Calculated properties

With HSE06 + spin-orbit coupling, we obtain for the Al0.125Ga0.875As0.125P0.875/GaP0.5As0.5 heterojunction (substrate: GaAs(001)) a CBO (GaP0.5As0.5 − Al0.125Ga0.875As0.125P0.875) of 0.240 eV, a VBO (Al0.125Ga0.875As0.125P0.875 − GaP0.5As0.5) of -0.160 eV, a calculated bandgap of Al0.125Ga0.875As0.125P0.875 of 1.65 eV and a calculated bandgap of GaP0.5As0.5 of 1.73 eV.
With HSE06 + spin-orbit coupling, we obtain for the Ga0.875In0.125As/Ga0.625Al0.375As heterojunction (substrate: GaAs(001)) a CBO (Ga0.625Al0.375As − Ga0.875In0.125As) of 0.449 eV, a VBO (Ga0.875In0.125As − Ga0.625Al0.375As) of 0.274 eV, a calculated bandgap of Ga0.875In0.125As of 1.09 eV and a calculated bandgap of Ga0.625Al0.375As of 1.81 eV.